## InCo$_{2}$Ta (P4/mmm, No. 123)
DFT (r2SCAN) results
remark: doubtful
volume: 14.8 Å³ per atom

## C$_{14}$H$_{18}$Ag$_{2}$Cl$_{4}$N$_{2}$ (C2/m, No. 12), biaxially strained by +3% in the (001) plane
rVV10 results
volume: 11.6 Å³ per atom